scandium copper oxide (Sc$_5$Cu$_5$O$_{13}$) (P1), Ag$_{\mathrm{Cu}}$ (site 5 of 5), substitution level 1/10 by AK13 => net spin magnetisation per cell 4.001 μB, maximum local spin moment 0.557 μB
Ta4Mo2RuCo (R-3m) by HSEsol => density of states N(E) averaged over approximately E$_F$ ± 0.4 eV 0.289 states/eV per atom, spin polarisation of the electronic states near the Fermi level 24.67 %, maximum local spin moment 1.822 μB
zirconium titanium carbide (Zr$_6$TiC$_7$) (C2/m), Hf$_{\mathrm{Zr}}$ (site 1 of 3), substitution level 1/18 by N12 (remark: doubtful: it includes the strain energy of another functional's geometry) => substitution energy E$_{sub}$ -0.23 eV
CuBS$_2$ (I$\bar{4}$2d), Ti$_{\mathrm{Cu}}$, 10% Ti doping by LDA => net spin magnetisation per cell 2.926 μB, maximum local spin moment 1.730 μB
Mg-In-Sn compound Mg$_2$In$_9$Sn (P4/mmm), V$_{\mathrm{In}}^{0}$ (site 2 of 4), 24-site supercell, all Δμ = 0 relative to the elemental phases by HSE06 (remark: doubtful: it includes the strain energy of another functional's geometry) => formation enthalpy 0.41 eV
Sc-Au-Zn-Ga compound Sc$_2$Au$_4$ZnGa (R$\bar{3}$m) by HSE06 => density of states N(E) averaged over approximately E$_F$ ± 0.2 eV 0.377 states/eV per atom
Ru-Co-Ga compound RuCoGa$_2$ (Fm$\bar{3}$m) by SevenNet-l3i5 (machine-learned potential) => average volume per atom 13.0 Å3/atom
sanguite (KCuCl$_3$), (010)-oriented surface, slab thickness = 13.7 Å by PBEsol (remark: not the ground state; doubtful) => total magnetic moment per atom 0.20 μ_B/atom
lutetium scandium niobium silicide (Lu$_3$ScNb$_4$Si$_4$) (I4mm) by r2SCAN-L (remark: doubtful: it includes the strain energy of another functional's geometry) => ΔH$_f$ -0.63 eV atom⁻¹
tetragonal YOCl, V$_{\mathrm{Cl}}^{0}$, 24-site supercell, all Δμ = 0 relative to the elemental phases by r²SCAN => formation enthalpy 4.48 eV
Co-Ni compound Co$_4$Ni, film, in (110) orientation,, film thickness ~8 Å, {210}-oriented with respect to the parent cubic axes, Ru in place of the outermost Co by PBEsol+DMFT => largest persistent d-electron local moment in the paramagnet 0.793 μB, maximum equal-time d-shell moment 1.718 μB, quasiparticle mass renormalization 2.003
TaSn$_2$S$_2$Se$_4$ (P3m1) by rVV10 => density of states N(E) averaged over approximately E$_F$ ± 0.4 eV 0.310 states/eV per atom
InVO$_4$-V, Al$_{\mathrm{In}}$, substitution level 1/4 by r2SCAN+rVV10 => substitution energy E$_{sub}$ -2.84 eV
Sc$_{10}$Ge$_3$Te$_3$ (P31m), As$_{\mathrm{Ge}}$, substitution level 1/9 by HSE06 => density of states N(E) averaged over approximately E$_F$ ± 0.4 eV 0.598 states/eV per atom
NiAu2, (001) film, about 13 Å thick by PBEsol => density of states N(E) averaged over approximately E$_F$ ± 0.2 eV 0.898 states/eV per atom, spin polarisation of the electronic states near the Fermi level -40.90 %, maximum local spin moment 0.324 μB
B2 IrAl (Pm$\bar{3}$m), As$_{\mathrm{Ir}}$, substitution level 1/16 by r²SCAN => unit-cell parameter a 3.006 angstrom, ⟨d$_{NN}$⟩ (dopant site, 8-fold coordination) 2.651 angstrom, relative change in volume per atom 1.284 %